Calculated properties

DFT (PBEsol) run on H/Si(001)-(2×1) (fully covered apart from the reacting sites), band of the antisymmetric deformation of SiH3 bonded to Ge (mixed with the antisymmetric deformation of SiH3 bonded to Si; 2 modes per cell) at the reacting site after the step Si2H6(g) → SiH3* + SiH3* (at neighbouring atoms of two dimers in one row (bare Si and bare Ge)), 2.4 nm² cell (remark: not checked against measurements; the product may have lower forms) finished: IR intensity per cell from the dynamic dipole normal to the surface = 0.3 km/mol
harmonic transition-state theory on RPBE//rev-vdW-DF2 run on the reaction Ti(N(CH3)2)2(NH3)(Cp)* → Ti(N(CH3)2)2(NH2)(Cp)* + H* on N/Ti-terminated TiN(100) (remark: the barrier may be too low, as DFT didn't follow the whole path) finished: log10 of the forward rate constant in s⁻¹ at 200 °C = 0.6, log10 of the forward rate constant in s⁻¹ at 300 °C = 2.6, log10 of the forward rate constant in s⁻¹ at 400 °C = 4.0, common logarithm of the rate constant of the back reaction in s⁻¹ per site, at 300 °C and unit coverages = 1.6
DD-r²SCAN run on 4H-SiC, point defect Wᵢ, net spin 0 μB at charge +4 and 1 μB at charge +3 (remark: an unsure charge correction; such values missed their lab check) finished: E_rel (q = +4, from the q = +3 geometry) = 0.51 eV, HR factor, q = +4, starting at the q = +3 geometry = 17, effective phonon frequency ħΩ for charge state +4 in the +4/+3 configuration coordinate diagram = 26 meV, E_rel (q = +3, from the q = +4 geometry) = 0.60 eV, HR factor, q = +3, starting at the q = +4 geometry = 20, effective phonon frequency ħΩ for charge state +3 in the +4/+3 configuration coordinate diagram = 26 meV
ωB97M-V//ωB97X-D3(BJ) run on gaseous BF2(OH2), name: aquadifluoroboron finished: E(cation, optimized) − E(cation, neutral geometry) = -2.41 eV, E⁻(R_anion) − E⁻(R_neutral) for an anion made of weakly interacting fragments = -1.41 eV